Computed values

r2SCAN+rVV10 run on 2H-tantalum(IV) sulfide (P6₃/mmc) finished: avg. Bader charge (Ta) = 1.86 e, avg. Bader charge (S) = -0.93 e
r²SCAN run on HfNiIrGa (I-4m2) finished: avg. Bader charge (Hf) = 1.68 e, avg. Bader charge (Ni) = -0.34 e, avg. Bader charge (Ir) = -1.57 e, avg. Bader charge (Ga) = 0.22 e
r²SCAN run on Ga₅CuY₂ (I4mm) finished: avg. Bader charge (Y) = 1.55 e, avg. Bader charge (Cu) = -0.50 e, avg. Bader charge (Ga) = -0.52 e
r²SCAN run on Al₇Pd₂Hf₃ (R3̄m) finished: avg. Bader charge (Hf) = 1.19 e, avg. Bader charge (Pd) = -2.67 e, avg. Bader charge (Al) = 0.25 e
r²SCAN run on Ti₃Ca₄O₁₀ (I4/mmm) finished: avg. Bader charge (Ca) = 1.62 e, avg. Bader charge (Ti) = 2.34 e, avg. Bader charge (O) = -1.35 e
r2SCAN+rVV10 run on TlAgBiBr6 (P-31c) finished: avg. Bader charge (Tl) = 0.84 e, avg. Bader charge (Ag) = 0.59 e, avg. Bader charge (Bi) = 1.52 e, avg. Bader charge (Br) = -0.49 e
r²SCAN run on PdZn₂O₄ (Imma) finished: avg. Bader charge (Zn) = 1.36 e, avg. Bader charge (Pd) = 1.49 e, avg. Bader charge (O) = -1.05 e
r²SCAN run on MnPdAs (P21/m) finished: avg. Bader charge (Mn) = 0.76 e, avg. Bader charge (Pd) = -0.27 e, avg. Bader charge (As) = -0.49 e
r2SCAN+rVV10 run on Cu2WTe4 (I-42m) finished: avg. Bader charge (Cu) = 0.14 e, avg. Bader charge (W) = 0.86 e, avg. Bader charge (Te) = -0.29 e
r²SCAN run on LaPtSnSi (P21/m) finished: avg. Bader charge (La) = 1.55 e, avg. Bader charge (Pt) = -1.78 e, avg. Bader charge (Sn) = -0.52 e, avg. Bader charge (Si) = 0.76 e
r²SCAN run on Ba2PtGa3 (Fmmm) finished: avg. Bader charge (Ba) = 1.25 e, avg. Bader charge (Pt) = -1.33 e, avg. Bader charge (Ga) = -0.39 e
r2SCAN+U+rVV10 run on CrAgTl₂I₆ (R3) finished: avg. Bader charge (Tl) = 0.62 e, avg. Bader charge (Ag) = 0.31 e, avg. Bader charge (Cr) = 1.25 e, avg. Bader charge (I) = -0.47 e
r²SCAN run on V₂CeBaO₈ (P3̄m1) finished: avg. Bader charge (Ba) = 1.69 e, avg. Bader charge (Ce) = 2.49 e, avg. Bader charge (V) = 2.26 e, avg. Bader charge (O) = -1.09 e
r²SCAN run on LaGaOS2 (Pca21) finished: avg. Bader charge (La) = 2.10 e, avg. Bader charge (Ga) = 1.31 e, avg. Bader charge (O) = -1.34 e, avg. Bader charge (S) = -1.03 e
r²SCAN run on Pd₂GdO₄ (I4₁/a) finished: avg. Bader charge (Gd) = 2.21 e, avg. Bader charge (Pd) = 1.02 e, avg. Bader charge (O) = -1.06 e
r2SCAN+rVV10 run on AlGaNa₂Se₄ (I4̄) finished: avg. Bader charge (Na) = 0.86 e, avg. Bader charge (Ga) = 1.12 e, avg. Bader charge (Al) = 2.24 e, avg. Bader charge (Se) = -1.27 e
r²SCAN run on ScFeGe (Pnma) finished: avg. Bader charge (Sc) = 1.53 e, avg. Bader charge (Fe) = -0.06 e, avg. Bader charge (Ge) = -1.47 e
r²SCAN run on TbCu4Au (F-43m) finished: avg. Bader charge (Tb) = 1.58 e, avg. Bader charge (Cu) = -0.18 e, avg. Bader charge (Au) = -0.85 e
r²SCAN run on Zr2PdZn2 (C2/m) finished: avg. Bader charge (Zr) = 1.26 e, avg. Bader charge (Pd) = -1.27 e, avg. Bader charge (Zn) = -0.62 e
r²SCAN run on GaMn₃V₄ (Pmmm) finished: avg. Bader charge (V) = 0.62 e, avg. Bader charge (Mn) = -0.53 e, avg. Bader charge (Ga) = -0.89 e
r²SCAN run on CoIrSb2 (P-3m1) finished: avg. Bader charge (Co) = -0.04 e, avg. Bader charge (Ir) = -0.85 e, avg. Bader charge (Sb) = 0.44 e
r²SCAN run on Rh2InSn2 (Pmmn) finished: avg. Bader charge (Rh) = -0.82 e, avg. Bader charge (In) = 0.63 e, avg. Bader charge (Sn) = 0.51 e
r²SCAN run on VSrAsO₆ (P3̄1c) finished: avg. Bader charge (Sr) = 1.72 e, avg. Bader charge (V) = 2.38 e, avg. Bader charge (As) = 2.88 e, avg. Bader charge (O) = -1.16 e
r²SCAN run on Al₂TaSc (P4/mmm) finished: avg. Bader charge (Sc) = 1.15 e, avg. Bader charge (Ta) = -0.28 e, avg. Bader charge (Al) = -0.43 e
r2SCAN+rVV10 run on C₁₀H₂₀Cl₂N₂O₂Si₂ (P2₁/c) finished: avg. Bader charge (N) = -1.31 e, avg. Bader charge (H) = 0.05 e, avg. Bader charge (Si) = 2.93 e, avg. Bader charge (C) = -0.01 e, avg. Bader charge (O) = -1.31 e, avg. Bader charge (Cl) = -0.79 e
r2SCAN+rVV10 run on PbBAsS₄ (P2₁) finished: avg. Bader charge (Pb) = 1.08 e, avg. Bader charge (B) = 1.77 e, avg. Bader charge (As) = 0.93 e, avg. Bader charge (S) = -0.95 e
r²SCAN run on SnSrLi₂O₄ (I4̄2m) finished: avg. Bader charge (Li) = 0.89 e, avg. Bader charge (Sr) = 1.60 e, avg. Bader charge (Sn) = 2.33 e, avg. Bader charge (O) = -1.43 e
r²SCAN run on Pt₄TiY₂Ge₃ (P4̄m2) finished: avg. Bader charge (Y) = 1.81 e, avg. Bader charge (Ti) = 1.48 e, avg. Bader charge (Pt) = -1.33 e, avg. Bader charge (Ge) = 0.08 e
r2SCAN+U+rVV10 run on Al₂MnI₂Br₆ (C2/m) finished: avg. Bader charge (Mn) = 1.36 e, avg. Bader charge (Al) = 2.31 e, avg. Bader charge (I) = -0.71 e, avg. Bader charge (Br) = -0.76 e
r2SCAN+rVV10 run on LaHfSb (I4/mmm) finished: avg. Bader charge (La) = 1.15 e, avg. Bader charge (Hf) = 0.62 e, avg. Bader charge (Sb) = -1.77 e
r²SCAN run on Y₃SbO₇ (P1̄) finished: avg. Bader charge (Y) = 2.25 e, avg. Bader charge (Sb) = 3.07 e, avg. Bader charge (O) = -1.40 e
r²SCAN run on Ti₃BBi (Cmcm) finished: avg. Bader charge (Ti) = 1.20 e, avg. Bader charge (B) = -2.16 e, avg. Bader charge (Bi) = -1.44 e